Computed values

ruthenium monosilicide (Pnma) by GGA-PBE -> heat of formation -0.6 eV per atom; vs experiment: RuSi (phase not stated): formation enthalpy -67 kJ/mol (298 K)
Pd2Si3 (P-3m1) by LAK (remark: doubtful: it includes the strain energy of another functional's geometry) -> heat of formation 0.1 eV per atom
NbRuNiSi2 (I-4m2) by GGA-PBEsol (remark: doubtful: it includes the strain energy of another functional's geometry) -> heat of formation -0.5 eV per atom
WReS2Se2 (P3m1) by PET-MAD-S 1.6 (machine-learned potential) (remark: doubtful: it includes the strain energy of another functional's geometry) -> heat of formation -0.5 eV per atom
In4Te2SeS (P3m1) by PBE+D4 (remark: doubtful: it includes the strain energy of another functional's geometry) -> heat of formation -0.4 eV per atom
SnPbHf2O6 (Amm2) by LDA -> heat of formation -2.9 eV per atom
Pt2GeSi (Pmc21) by PW91 (remark: doubtful: it includes the strain energy of another functional's geometry) -> heat of formation -0.5 eV per atom
Ba2PbHf3O9 (P4/mmm) by GGA-PBE -> heat of formation -3.1 eV per atom
ruthenium(III) oxide (C2/c) by MACE-MPA-0 (machine-learned potential) -> heat of formation -0.9 eV per atom
rhombohedral nickel selenide by rev-vdW-DF2 -> heat of formation -0.3 eV per atom; vs experiment: NiSe (phase not stated): formation enthalpy -14.1 kcal/mol (298 K)
NiP2O6 (P-31m) by GGA-PBEsol (remark: not the ground state) -> heat of formation -1.8 eV per atom
La3AlO6 (Pm) by SevenNet-l3i5 (machine-learned potential) -> heat of formation -3.3 eV per atom
ReMoS4 (R3m) by PET-OMat-S (machine-learned potential) (remark: doubtful: it includes the strain energy of another functional's geometry) -> heat of formation -0.6 eV per atom
NiGeS2 (P-3m1) by LAK (remark: doubtful: it includes the strain energy of another functional's geometry) -> heat of formation 0.0 eV per atom
BaSrZrPbO6 (Pmmm) by RPBE (remark: doubtful: it includes the strain energy of another functional's geometry) -> heat of formation -2.3 eV per atom
WSeO6 (P6/mmm) by GGA-PBEsol (remark: doubtful: it includes the strain energy of another functional's geometry) -> heat of formation -1.1 eV per atom